Computed values

crystal, space group, case, functional, remark, result
Y7CuIr16O48, P31m, -, HSE06, -, calculated bandgap 0.20 eV
hexagonal TiCl2, No. 194, -, r²SCAN+D4, -, calculated bandgap 0.84 eV
rhombohedral Ir3PtPb4O13, No. 160, -, the RPA on formation and cohesion (on r²SCAN's orbitals), -, RPA-calculated E_form -0.98 eV atom⁻¹; RPA cohesive energy 4.37 eV atom⁻¹
tetragonal BiGaRh2 (001) surface, No. 129, sites: 2, "RPA, on RPBE's structures", -, CO adsorption energy (RPA) -0.04 eV
hexagonal AlMo2Sc2C2Cl, No. 194, -, PBEsol, -, shear modulus 89 GPa; modulus of elasticity in tension 223 GPa
monoclinic Al19Zn20Sb3As20S18, No. 8, -, r²SCANh, -, calculated band gap with SOC 1.36 eV; mass density 4.06 g/cm^3; E_hull (compound itself excluded from the hull) 45 meV atom⁻¹
Ni2Sn, P4/nmm, -, r2SCAN, -, mass density 9.20 g/cm^3; N(E_F) 0.47 per eV per atom
NaY3Sc4Si3Te, P4/nmm, -, r2SCAN, the magnetic order is undecided, largest atom-resolved magnetic moment 0.36 μB; saturation magnetisation μ_0M_s 0.04 T; absolute DOS spin polarization at E_F 19 %; energetic preference for ferromagnetism over the lowest-lying alternative ordering -1 meV per magnetic atom